[HSE06] Zn5S2Se2Te in R3m, +1.5% biaxial strain in the (10-10) plane: atomic volume = 23.4 Å³/atom
[LDA] Sr3PtO4 in I4/mmm: electron effective mass m* = 0.76 m0
[HSE06] MgLaCuAu in R3m: computed band-gap energy = 0.00 eV
[r2SCAN] LaSc2Ga3 in P4/mmm, +0.8% biaxial strain in the (001) plane: a-axis lattice constant = 3.496 angstrom, cell length c = 10.45 angstrom, ρ = 5.693 g cm⁻³, ⟨d_NN⟩ = 2.966 angstrom, shortest Ga nearest-neighbour distance = 2.900 angstrom, longest Ga–X distance (X = first-shell neighbor) = 3.496 angstrom
[PET-OMat-S (machine-learned potential)] Sc₃Ni₂Zn intermetallic in P4/mmm, using the Sc₃Pd₂Zn cell parameters (remark: without LO-TO splitting): highest phonon wavenumber at q = 0 (without LO–TO splitting) = 233 cm^-1
[r2SCAN] ordered Ga₀.₂Al₀.₈Sb in I-4m2: computed min. direct gap = 1.184 eV [experiment: Ga0.2Al0.8Sb (alloy, F-43m): band gap 1.49 eV (300 K, cast ingot, p-type 8.6e17 to 2.8e18 cm-3, optical)]
[PET-OMAD-S (machine-learned potential)] CrB-type ZrAl: atomic volume = 19.2 Å³/atom
[HSEsol] V₈Pt intermetallic in I4/mmm: N(E) within ~0.2 eV of E_F = 0.693 states/eV per atom